Within RPBE, orthorhombic Re1 Ta2 W3 (Cmm2, orthorhombic) is found to have a density of states within about 0.2 eV of the Fermi energy of 0.525 states/eV per atom.

tetragonal ordered CdS0.5Se0.5 (P4/mmm, tetragonal) was studied in PBEsol (remark: doubtful), where its density of states within about 0.2 eV of the Fermi energy equals 0.099 states/eV per atom.

Within LDA, a two-dimensional (2D) nanosheet of As1 Cr1 Se4 (under an in-plane biaxial strain of -3%) is found to have a density of states within about 0.2 eV of the Fermi energy of 0.535 states/eV per atom, a spin polarisation near the Fermi level of 48.00 %, a largest local magnetic moment (spin contribution) of 1.973 Bohr magnetons, an E_strain of 20.76 meV atom⁻¹ and a mean in-plane 2D stress (positive = tensile) of -3.319 N/m.

monoclinic Pt1 S2 Se2 V1 (P2/m, monoclinic) was studied in r2SCAN+rVV10, where its density of states within about 0.2 eV of the Fermi energy equals 0.479 states/eV per atom, its spin polarisation near the Fermi level equals 52.70 % and its largest local magnetic moment (spin contribution) equals 1.466 Bohr magnetons.